[DFT-PBEsol] NiSi (nickel monosilicide) (No. 62), randomly distributed Mg_Si substitutional defects, 3.1 defects per 100 lattice sites, i.e. 6% of the Si sublattice: shortest distance from Mg to the nearest Mg = 2.83 Å, shortest distance from Mg to the nearest Si = 2.63 Å, shortest distance from Mg to the nearest Ni = 2.36 Å, shortest distance from Si to the nearest Si = 2.53 Å, shortest distance from Si to the nearest Ni = 2.19 Å, shortest distance from Ni to the nearest Ni = 2.48 Å